Computed values

TiPtS2Se2 (space group P-3m1), at 4.5 GPa by BEEF-vdW (remark: without LO-TO splitting) -> ω_max(Γ) 334 1/cm
ZrCuGaAl (space group Pmmm) by PET-OMAD-S (machine-learned potential) (remark: without LO-TO splitting) -> ω_max(Γ) 322 1/cm
In4Ni4BiSb3 (space group P-43m) by DFT-LDA (remark: without LO-TO splitting) -> ω_max(Γ) 195 1/cm
SrCu4P2 (space group R-3m) by r²SCAN (remark: without LO-TO splitting) -> ω_max(Γ) 297 1/cm
FrLiHgS2 (space group I-4m2), +2.25% shear strain between [110] and [001] by GGA-PBEsol (remark: without LO-TO splitting) -> ω_max(Γ) 304 1/cm
BaSrLa4Cd2O10 (space group I422), on the lattice of BaSrLa4Zn2O10 by r²SCAN (remark: without LO-TO splitting) -> ω_max(Γ) 691 1/cm
Cu2Si (space group Fm-3m), on the lattice of Cu2Ge by PET-OMat-S (machine-learned potential) (remark: without LO-TO splitting) -> ω_max(Γ) 277 1/cm
La2Mn2O3Te2 (space group I4/mmm), -1.6% biaxial strain in the (100) plane by r²SCAN (remark: without LO-TO splitting) -> ω_max(Γ) 438 1/cm
AgCd2InS4 (space group I-42m) by r²SCAN (remark: without LO-TO splitting) -> ω_max(Γ) 313 1/cm
Cd2Mg4SOTe4 (space group C2) by r²SCAN (remark: without LO-TO splitting) -> ω_max(Γ) 486 1/cm
Au3TaS4 (space group P-43m) by DFT-LDA (remark: without LO-TO splitting) -> ω_max(Γ) 377 1/cm
SrY2O4 (space group Fd-3m) by r²SCAN (remark: without LO-TO splitting) -> ω_max(Γ) 563 1/cm